{"formula": "LiMgCo12P8", "sg": "P-6m2", "xc": "PET-OMat-S (machine-learned potential)", "Θ_D (elastic) [K]": 571.0}
{"formula": "Cd4Se3S", "sg": "Pm-3m", "xc": "MACE-MPA-0 (machine-learned potential)", "Θ_D (elastic) [K]": 241.4}
{"formula": "NaScSTe", "sg": "R3m", "xc": "DFT-LDA", "Θ_D (elastic) [K]": 315.9}
{"formula": "Co2PtPdNi8", "sg": "Pm", "xc": "EAM (force field)", "Θ_D (elastic) [K]": 370.8}
{"formula": "Al1 In1 Se4 Zn1", "sg": "I-4", "xc": "DFT (PBE)", "Θ_D (elastic) [K]": 228.5}
{"formula": "Al2 Ga1 In1 Sb4", "sg": "Pm", "xc": "DFT-LDA", "Θ_D (elastic) [K]": 257.1}
{"formula": "Cd1 O4 Zn3", "sg": "Pm-3m", "xc": "MACE-MPA-0 (machine-learned potential)", "Θ_D (elastic) [K]": 413.0}
{"formula": "Ge1 Si3", "sg": "C2/m", "xc": "DFT (PBEsol)", "Θ_D (elastic) [K]": 519.7}
{"formula": "C2 Li1 Mg1 Na1 O6", "sg": "R3", "xc": "SevenNet-0 (machine-learned potential)", "Θ_D (elastic) [K]": 487.8}
{"formula": "Al1 In1 P2", "sg": "P-4m2", "xc": "GFN1-xTB (tight binding)", "Θ_D (elastic) [K]": 328.2}
{"formula": "L12 AgPt3", "sg": "Pm-3m", "xc": "SevenNet-l3i5 (machine-learned potential)", "Θ_D (elastic) [K]": 222.9}
{"formula": "Cs2Na2SiO4", "sg": "P-1", "xc": "MACE-MPA-0 (machine-learned potential)", "Θ_D (elastic) [K]": 194.3}